DFT results

At the RPBE//rev-vdW-DF2 level, the reaction IrO(Cp)* → Ir(Cp)* + O* on Ir(100) (remark: an adsorbate's ring lies on the surface, and has nearly left its metal) shows an activation energy from the adsorbed reactant of 0.84 eV. According to r²SCAN+rVV10, H at an N vacancy near the interface of hexagonal BN with monolayer MoS2 (1.8 Å into the h-BN from interface 1) (remark: one site in one model; includes a wider rearrangement of the stack; not checked against measurements) has a binding energy (positive if bound) relative to interstitial H 3.6 Å into the h-BN (Fermi level at the VBM of monolayer MoS2) of 0.09 eV. At the LAK on r²SCAN geometries level, V-doped β-Ga2O3 (C2/m, 4.17% of Ga sites substituted, 1.6×10²¹ cm⁻³) (periodic array of neutral dopants, site beside 6 O, at the undoped r2SCAN lattice, site symmetry m, no spin-orbit coupling) (remark: not checked against measurements) shows a V contribution to the conduction band minimum of 1.5 % and a minority-minus-majority spin splitting of the conduction band minimum (CBM) of 0.015 eV. According to HSE06-D3(BJ)//r²SCAN+rVV10, the reaction O-GaMe2* + N2O → O-GaMe(OMe)* + N2 (oxidant's insertion; following O-H* + GaMe3 → O-GaMe2* + CH4; the grafted Ga is bonded to one O and one OH of the surface) on (101) surface of α-cristobalite SiO2 with 4.9 Q³ silanols per nm² (1.63 nm² cell) (remark: not checked against measurements) has a transition-state energy above the adsorbed reactants of 2.31 eV, an energy of the transition state with respect to the infinitely separated reactants of 2.06 eV, a reverse energy barrier from the product state before desorption of 5.10 eV and a largest energy rise from any state to any later state along the reaction coordinate, including product desorption of 2.31 eV. At the r²SCAN-D4//ωB97X-D3(BJ) level, the gas-phase ion-pair formation e⁻ + SbCl3·C5H5N → [SbCl2·C5H5N]⁺ + Cl⁻ + e⁻ (py: pyridine) (remark: not checked against measurements) shows a thermochemical threshold at 0 K of 5.88 eV. According to r²SCAN on r²SCAN+rVV10 geometries, a surface Rh atom (bonded to 9 Rh, and to C and Cr of the adsorbate; level with the adsorbate-free surface's top heavy atom; one of 3 alike) beside reacted Cr(CO)6 (split into C4CrO4 (on Rh) and 2 × CO (on Rh)) on clean Rh(111) surface (coverage 1.01 per nm²) (remark: other products may be lower) has an initial-state Bader charge of Rh (no core hole) of -0.07 e, a Bader charge of Rh with the core hole (hole charge included) of -0.18 e and a highest minus lowest initial-state Rh 3d5/2 core-level shift (CLS) among like atoms of 0.22 eV. At the r2SCAN level, the Bi–Te complex (Bi_Si–Te_Si) in elemental silicon-I (net spin 1 μB at charge +2 and 0 μB at charge +1) (remark: one charge is never the lowest (negative U); it has rearranged away from the named sites; the pair isn't bound at some charges; other motions may carry the capture; one charge would lose its carrier to a band; from an extrapolated curve; such barriers missed their lab check, and real ones can be far lower) shows a Marcus barrier for conduction-band electron capture by the +2 charge state of 0.19 eV. According to r²SCAN on HSE06 geometries, the Si–N complex (Si_Hf–N_i) in m-hafnium dioxide (charge +2, spin 1/2, about C1 symmetry, nucleus: Hf with 7 O at 1.99 to 2.26 Å, 3.2 Å from the atom with the most spin) has a net spin within the atom's Voronoi cell of 0.003 electrons. At the ωB97M-V/C-PCM//B3LYP-D4 level, Hf–N bond cleavage in HfF3-NHHf(OH)3 (a cluster model of an oxidized hafnium nitride surface) by HF in aqueous solution (3 further explicit waters, etchant at 1 mol/L, a path on which the metal first binds the new group) (remark: this method missed its lab check; includes the metal's uptake of water; the metal may hold too few waters; forms with a further bridge, which can be much lower, were left out) shows a free energy of the pre-reaction complex with respect to the isolated reactants at 25 °C of -203.3 kJ mol⁻¹, a Gibbs free energy change at 25 °C from the separated reactants to transition state 1 (Hf-F bond-forming step) of -176.4 kJ mol⁻¹, a Gibbs free energy change from the separated reactants to the bond-intact intermediate bearing a new non-water ligand on the metal center at 25 °C of -288.1 kJ mol⁻¹, a ΔG_TS2 relative to the free reactants (Hf-N breaking, T = 25 °C) of -206.6 kJ mol⁻¹ and a Gibbs free energy of the product complex relative to the separated reactants at 25 °C of -320.2 kJ mol⁻¹. According to r²SCAN+rVV10 with PBEsol's Born charges and ε∞, a rutile TiO2 supercell (12 formula units) containing 1 oxygen vacancy and 1 Sr substituting for Ti (lowest arrangement found, stress-free, space group P1, the ideal rutile cell's axes a ≤ b, single domain at 0 K and fixed strain) (remark: this method missed its lab check; the rutile cell is probably only metastable; the rutile cell is partly reconstructed; the rutile cell can't hold a distortion that may lower it; the cell is polar, so this may be a frozen ferroelectric's response; undoped rutile TiO2 comes out much too soft) has a large-signal εr (E ∥ b, ±1 MV/cm) of 67.8, a P_ind along b (E = 1 MV/cm, stiffer sense) of 5.81 μC/cm2, an energy stored per unit volume in a 1 MV/cm field along the stiffer of the ±b directions of 2.90 J/cm³, an induced polarization ΔP at E = 1 MV/cm in the more polarizable sense of b of 6.02 μC/cm2 and a charged energy density for a b-axis field of 1 MV/cm with the dielectrically softer polarity of 3.03 J/cm³. At the harmonic transition-state theory on r²SCAN+rVV10//rev-vdW-DF2 level, H2* + Br* → HBr* + H* on Mo5Si3 (110), Si-terminated surface (remark: the same calculation in rev-vdW-DF2 missed its lab check on barriers; DFT didn't follow the whole path) shows a log10 of the forward rate coefficient in s⁻¹ per surface site at 200 °C, for unit coverages of the reactants of -6.0, a log10 of the forward rate coefficient in s⁻¹ per surface site at 300 °C, for unit coverages of the reactants of -3.3, a log10 of the forward rate coefficient in s⁻¹ per surface site at 400 °C, for unit coverages of the reactants of -1.5 and a log10 of the reverse reaction rate per site in s⁻¹ at unit coverages and 300 °C of 7.5. According to r2SCAN, rhombohedral germanium(II) telluride (GeTe) (space group No. 160) (polar rhombohedral structure, in biaxial tension in (10-10), equal strains in the plane, free along its normal) has an average biaxial true stress at 0.8% equibiaxial strain of 0.47 GPa, an average biaxial true stress at 2% equibiaxial strain of 1.07 GPa and an average biaxial true stress at 4% equibiaxial strain of 1.88 GPa. According to PBEsol ΔSCF on r²SCAN+rVV10 geometries, an N atom (bonded to 2 C and Zr) of intact adsorbed Zr(NEtMe)4 on clean Mo(110) surface (coverage 0.65 per nm²) (remark: its lab check passed, but had no case like this; the hole is probably overscreened in this small cell; a charge-transfer final state, so the main line may lie higher) has a N 1s binding energy (referenced to the Fermi level, calibrated to one measured line) of 398.18 eV. According to ωB97M-V/C-PCM//B3LYP-D4, aqueous Ge–H oxidation of germanium, modeled as a GeH(GeH3)2-H cluster, with Cl2 as the oxidant (3 further explicit waters, etchant at 1 mol/L, one-step oxidation) (remark: this method missed its lab check; no saddle was found, so a constrained structure stands in for it) has a Gibbs energy of the transition state relative to the separated reactants (Ge-Cl forms, H-O forms, Ge-H breaks, Cl-Cl breaks and H transfer, 25 °C) of 44.1 kJ/mol. According to PBEsol at r²SCAN's lattice, a P-on-O substitution in B4 zinc monoxide (charge 0, Cs symmetry) (remark: may depend on the cell's size and k-points) has a mean separation of the defect's phosphorus atom from 4 neighbouring zinc atoms of 2.246 Å. According to rev-vdW-DF2, dissociation of adsorbed SiH3N(CH3)2 into SiH2N(CH3)2* and H* on Si-terminated MoSi2(112) (tetragonal phase) bearing 4.0 N(CH3)2 per nm² (1.24 nm² cell) (remark: this method missed its lab check on clean surfaces' barriers; the surface itself rearranges; it binds differently on the clean surface) has a transition-state energy relative to that on the clean surface, both referenced to the gas phase of 1.75 eV. At the r2SCAN level, the Ge–N complex (Ge_Zr–N_O) in monoclinic zirconium oxide (space group No. 14) (charge +1, at a 3-fold site of O, C1 symmetry, atom: the defect's N, with 1 O, 1 Ge and 2 Zr as neighbours) shows a largest wavenumber from the one-atom partial Hessian (rest of the lattice frozen) of 722 cm⁻¹, an Einstein wavenumber along the intermediate principal axis (all other atoms fixed) of 574 cm⁻¹ and an Einstein wavenumber along the softest principal axis (all other atoms fixed) of 409 cm⁻¹. According to r²SCAN ΔSCF on r²SCAN+rVV10 geometries, a surface Si atom (bonded to 4 Ni and Si, and to O of the adsorbate; 0.1 Å above the adsorbate-free surface's top heavy atom; one of 2 alike) beside intact adsorbed Ti(OiPr)4 on bare, unpassivated NiSi(010) (space group No. 62, Pnma setting, b shortest) (coverage 0.44 per nm²) (remark: its lab check passed, but had no case like this; the thin slab distorts; the surface is metastable, as it has a lower form; partly dissociated, with a bond stretched by over 18%) has a Si 2p3/2 binding energy (referenced to the Fermi level, calibrated to one measured line) of 99.98 eV, a ΔEB(Si 2p3/2) relative to the substrate line of 0.42 eV, an initial-state term of ΔEB(Si 2p3/2) relative to the substrate line of 0.26 eV and a screening component of the substrate-referenced silicon 2p3/2 binding-energy shift of 0.16 eV. At the LAK on r²SCAN geometries level, an O atom (bonded to 1 In, 1 Ga and 2 Zn; 2.83 Å from the defect) at an O vacancy holding two H (charge 0; as two H on metals; the missing O was bonded to 1 In, 1 Ga and 1 Zn; nearest metals Zn at 1.8 Å, Ga at 2.1 Å, In at 2.6 Å, Ga at 3.1 Å and Ga at 3.2 Å) in non-crystalline In–Ga–Zn oxide with [In]:[Ga]:[Zn] = 1:2:1 (remark: such values missed their lab check; a learned potential made the glass) shows an oxygen-17 quadrupolar coupling C_Q of 2.67 MHz. According to PBEsol ΔSCF on r²SCAN+rVV10 geometries, a C atom (bonded to O and 2 C, and to O of the surface) of intact adsorbed hexafluoroacetylacetone (enol) on clean h-La2O3(0001) surface (coverage 0.83 per nm²) (remark: its lab check passed, but had no case like this; a little less sure, as it converged slowly) has a C 1s core ionization energy (relative to the vacuum level of the surface with no adsorbate, calibrated using one experimental peak) of 293.03 eV. At the HSE06 on r²SCAN geometries level, an extra Zn atom in amorphous Y2O3 (charge +1, Fermi level at mid-gap, mean over cells' lowest sites) (remark: not checked against measurements; a learned potential made the glass; the glass settled further in some cells) shows an E_sol (ref. free Zn atom) of -1.23 eV. According to B2GP-PLYP-D3(BJ)//ωB97X-D3(BJ), the gas-phase dissociative ionization e⁻ + VH(vinyl)3 → V(vinyl)3 + H⁺ + 2 e⁻ (remark: not checked against measurements) has a thermochemical threshold at 0 K of 15.65 eV. According to r²SCAN with HSE06 band edges, interstitial Cr in GaAl3P4 (space group P-43m) (an ordered alloy, in the growth that favours it most, with chemical potentials relative to the elements of -0.19 eV for Cr) (remark: a lower state may be missing; not checked against measurements) has a formation energy E_f of the defect with charge +2 for a Fermi level at the top of the valence band of 0.29 eV, a formation energy E_f of the defect with charge +1 for a Fermi level at the top of the valence band of 0.52 eV, a formation energy E_f of the defect with charge 0 for a Fermi level at the top of the valence band of 2.76 eV and a defect formation energy at mid-gap of 1.67 eV. According to optB86b-vdW, bilayer WSSe along the AbA BcB → AbA CaC sliding path (bottom layer S-W-Se, top layer Se-W-S, read upward) (under a vertical pressure of 4 GPa, sites lettered from the bottom, anions in capitals) (remark: the same calculation in r2SCAN+rVV10 missed its lab check; sensitive to the choice of valence shells) has a shear domain wall width (Frenkel-Kontorova model) of 2.71 nm.